Computed values

[DFT-r2SCAN] BiCaMg [#139]: formation enthalpy = -0.72 eV per atom
[HISS] Cd3HgSTe3 [#160]: atomic volume = 32.2 Å³/atom
[DFT-PBEsol] Ag2CsKS4Zr [#3], ε_biax = -1.2% in the (010) plane (remark: without LO-TO splitting): highest phonon wavenumber at q = 0 (without LO–TO splitting) = 375 cm-1
[HSE06+BSE] YAP (yttrium monoaluminate): index of refraction at 589 nm (excitons included) = 2.030 [experiment: refractive index = 1.95 (single crystal, at 370 nm, Ce-activated)]
[HSEsol] LaYGa2Si2 [P-3m1], on the lattice of LaYGa2Al2: average DOS within approximately ±0.2 eV of the Fermi level = 0.211 states/eV per atom
[DFT-HSE06] AuCoO2 [#194]: formation enthalpy = -0.87 eV per atom
[DFT-r2SCAN] Mg2NaP2Rb [#99]: εs = 12.3
[DFT-PBEsol] CdHgTe2 [#156]: lowest zone-centre optic mode frequency (negative when imaginary) = 22.45 cm-1, mean κ_lat (T = 300 K) = 1.884 W/(m·K), κ_lat ⊥ c at room temperature = 1.872 W/(m·K), c-axis κ_lat at room temperature = 1.910 W/(m·K), direction-averaged lattice contribution to the thermal conductivity at room temperature with every element isotopically pure = 1.896 W/(m·K)
[DFT-HSE06] Ca2CuNRh [#123]: bulk modulus = 79 GPa
[rVV10] Ge3MgO4 [#107] (remark: doubtful: the cell is unstable against strain in DFT): second-order elastic constant C11 = 196.8 GPa, second-order elastic constant C12 = -16.09 GPa, second-order elastic constant C13 = 14.83 GPa, second-order elastic constant C33 = 30.63 GPa, second-order elastic constant C44 = 0.71 GPa
[PET-OMat-S (machine-learned potential)] HfTiGa2Sb2 [Imma]: atomic volume = 20.6 Å³/atom
[DFT-r2SCAN] CGa2Mn2Y [#123], uniaxial strain ε = -1% along [100]: unit-cell edge length c = 5.557 angstrom, crystal density = 6.514 g/cc, average nearest-neighbour interatomic distance = 2.275 angstrom, shortest Y–X distance (X in the first shell) = 2.778 angstrom, longest Y bond length in the first coordination shell = 3.433 angstrom, ⟨ε⊥⟩ = 0.260 %
[OFR2] TaRu3RhAl3 [Amm2]: formation enthalpy = -0.78 eV per atom
[DFT-r2SCAN] LaLiSTe [#156]: lowest zone-centre optic mode frequency (negative when imaginary) = 85.58 cm-1
[DFT-r2SCAN] Cs2ScCl5 [P4/mmm]: εs = 6.4
[DFT-r2SCAN] MgCd4S5 [I-4m2]: atomic volume = 24.8 Å³/atom